Q: What does DFT (LDA) give for a (010) slab of PdSr<sub>2</sub>Ge<sub>2</sub> (space group C2/m, #12) (6.6 Å slab) (remark: doubtful: it includes the strain energy of another functional's geometry)?
A: The surface energy per unit area is 1.1 J m⁻².

Q: What does HISS give for the (100) surface of AgNbSe3 (space group Cmcm) (6.9 Å film)?
A: The computed bandgap energy is 1.1 eV.

Q: What does DFT-PBEsol give for the (10-11) surface of Pt2Sn5 (space group R-3m) (11.7 Å film)?
A: The work function φ is 4.2 eV.

Q: What does PET-OMat-S (machine-learned potential) give for a (110) slab of PtW<sub>4</sub>Ta<sub>5</sub> (space group P4/mmm, #123) (6.9 Å slab)?
A: The surface energy per unit area is 2.6 J m⁻².